DFT results

According to HSE06-D3(BJ)//r2SCAN+rVV10, the reaction N-H* + Si2H6 → N-SiH2(SiH3)* + H2 on a-Si3N4 with 4.3 NH2/nm² and 4.3 NH/nm² (cell footprint 1.16 nm²) (remark: not checked against measurements; its edge-sharing tetrahedra may be unusually reactive; one patch of a glass that a learned potential made; the slab has a lower form) has a final-state energy with products adsorbed, relative to reactants at infinite separation of -0.80 eV, an E(separated products) − E(separated reactants) of -0.72 eV and an energy of desorption of the volatile product of 0.08 eV.